Within rev-vdW-DF2, the forward step Al(N(CH₃)₂)* → Al* + N(CH₃)₂* on the mixed Al/Co-terminated CoAl(110) surface is found to have a stretched Al-N bond length in the TS geometry (bond breaking) of 2.45 Å, a rigid-slab imaginary frequency at the first-order saddle point, given as a positive number of 219 cm⁻¹, a q_ads(TS), net Bader charge of 0.24 e and a zero-point vibrational energy correction to the forward reaction barrier of -0.04 eV.